Calculated properties

We ran scalar-relativistic r2SCAN on a free pair of neutral magnesium and zirconium atoms (lowest potential curve found, separated-atom asymptote set to zero) (remark: not checked against measurements) and found that its interaction energy (0.2 Å apart) is 9050.7 eV, its interaction energy (0.25 Å apart) is 5609.7 eV, its interaction energy (0.3 Å apart) is 3653.7 eV, its interaction energy (0.35 Å apart) is 2500.6 eV, its interaction energy (0.4 Å apart) is 1789.0 eV and its interaction energy (0.45 Å apart) is 1321.9 eV.
We ran DFT (r2SCAN) on centrosymmetric orthorhombic (Pbcn) HfO2 with Lu dopants on 3.12% and Ta dopants on 3.12% of the metal sites (fully relaxed, single Hf30LuTaO64 SQS) (remark: not checked against measurements) and found that its energy relative to the polar Pca21 phase is 17.1 meV per formula unit.
When the reaction NH2* + nPrCOOH → C4H7O2* + NH3 (nPrCOOH = butanoic acid) on amorphous Si3N4 surface with 4.3 NH2 nm⁻² and 4.3 NH nm⁻² (in-plane cell area 1.16 nm², pressure of the gas 10 Pa) is calculated with transition-state theory on ωB97M-V//r2SCAN+rVV10 (remark: r2SCAN+rVV10 missed its lab check on sticking probabilities; its edge-sharing tetrahedra may be unusually reactive; one patch of a glass that a learned potential made; the slab has a lower form), the Arrhenius activation energy of the reaction from the adsorbed state (250 °C) is 0.91 eV, the log10 of the rate constant of the reaction from the adsorbed state in s⁻¹ (250 °C) is 4.3, the log10 of the reverse rate constant in s⁻¹ (250 °C) is 5.1 and the log10 of the reaction probability per collision (250 °C) is -4.2.
When molybdenum solute at the Σ11[1-10](113) symmetrical tilt grain boundary in face-centered cubic iridium (0.86 nm² per solute atom) is calculated with DFT (r2SCAN) (remark: not checked against measurements), the free-surface segregation energy from a substitutional site in bulk Ir (negative if bound) (solute at its most stable site on either fracture surface) is 0.01 eV.
We ran rev-vdW-DF2//r2SCAN+rVV10 on TiBr4 adsorbed on clean Si(100)-(2×2), primitive cell, buckled dimers (undissociated, 0.85 molecules/nm²) (remark: the same calculation in r2SCAN+rVV10 missed its lab check; partly dissociated, with a bond stretched by over 18%; the gap nearly closes, so it's sensitive to the cell and method; at best metastable, as a reacted form is lower in r2SCAN+rVV10) and found that its adsorption energy (negative if bound) is -1.79 eV.
When a C atom (in C2H5Zn; bonded to 3 H and C) of the adsorbed product of the step O-H* + ZnEt2 → O-ZnEt* + C2H6 on amorphous InGaZnO4 surface at a coverage of 6.9 OH per nm² (adsorbed at a surface density of 0.86 × 10¹⁴ per cm²) is calculated with PBEsol ΔSCF on r2SCAN+rVV10 geometries (remark: not checked against measurements; one small patch, and a learned potential made the glass; the surface is metastable, as it has a lower form; the product may have lower forms), the core-level C 1s binding-energy shift (relative to C bonded to 3 H and C in gaseous ZnEt2) is -1.03 eV.
When fluorine in an interstitial position in cubic Nb (Im-3m, cubic) is calculated with DFT (r2SCAN), the relaxation volume (216-site supercell) is 10.2 Å³, the distance from the defect atom to the nearest Nb atom is 2.10 Å and the Bader charge of the F defect atom is -0.87 e.
We ran r2SCAN + spin-orbit coupling + Boltzmann transport with a constant mean free path on YRu2Si2 (I4/mmm) (r2SCAN structure) (remark: not checked against measurements) and found that its transverse orbital magnetoresistance Δρ/ρ (averaged over three axes, with field times mean free path at 100 T nm) is 0.35 %, its transverse orbital magnetoresistance Δρ/ρ (averaged over three axes, with field times mean free path at 1000 T nm) is 16 %, its longitudinal orbital magnetoresistance Δρ/ρ (averaged over three axes, with field times mean free path at 100 T nm) is 0.13 % and its longitudinal orbital magnetoresistance Δρ/ρ (averaged over three axes, with field times mean free path at 1000 T nm) is 6.3 %.
When magnesium at the aluminum position in monoclinic ScAl7N8 (Cm, monoclinic) (chemically ordered alloy, 2a site, 4 N neighbors, mean bond length 1.91 Å) is calculated with hybrid DFT (HSE06) (remark: a further charge may be stable; not checked against measurements), the highest stable charge is 0.00 e and the lowest stable charge is -1 e.
When the reaction CHCHC(C(C)(CH))CHCHC* → CHCHCCHCHC* + CHCC* on Ru(10-11) is calculated with RPBE//rev-vdW-DF2, the activation barrier from the adsorbed reactant is 1.05 eV.
We ran B3LYP-D4/C-PCM on the first transition state in the aqueous cleavage of the Si-O bond of Si(OH)3-OSiH3 (a cluster model of SiO2) by water (helped by NH4⁺) (3 further explicit waters, etchant at 1 mol/L, associative path; at this point: Si-O forms and H transfer) and found that its Si-O distance (bond to the leaving group) is 1.723 Å, its magnitude of the imaginary frequency is 542 cm-1, its Si-O distance (forming bond) is 1.893 Å and its angle between the forming bond and the bond to the leaving group is 178 degrees.
We ran scalar-relativistic r2SCAN on a free pair of neutral neon and palladium atoms (lowest-energy state found, classical scattering from the repulsive branch, Pd incident on Ne at rest, as a function of laboratory energy) (remark: not checked against measurements) and found that its nuclear stopping cross section (at 627 eV) is 536 eV Å², its nuclear stopping cross section (at 1882 eV) is 947 eV Å², its nuclear stopping cross section (at 6274 eV) is 1580 eV Å² and its nuclear stopping cross section (at 18821 eV) is 2230 eV Å².